Calculated properties

| Compound | Case | Functional | Remark | Electron-impact ionization rate coefficient (Maxwellian electrons, kT = 2 eV) [m³/s] | Electron-impact ionization rate coefficient (Maxwellian electrons, kT = 3 eV) [m³/s] | Electron-impact ionization rate coefficient (Maxwellian electrons, kT = 5 eV) [m³/s] | Electron-impact ionization rate coefficient (Maxwellian electrons, kT = 10 eV) [m³/s] |
|---|---|---|---|---|---|---|---|
| gaseous Mg(NMe2)(OH) | name: (dimethylamido)(hydroxo)magnesium | binary-encounter-Bethe (BEB) theory on Hartree-Fock orbitals with an ωB97M-V threshold | not checked against measurements | 6.3e-16 | 3.7e-15 | 1.9e-14 | 9.1e-14 |
| gaseous InClBr | name: bromochloroindium | binary-encounter-Bethe (BEB) theory on Hartree-Fock orbitals with an ωB97M-V threshold | not checked against measurements | 3.5e-16 | 2.8e-15 | 1.8e-14 | 8.5e-14 |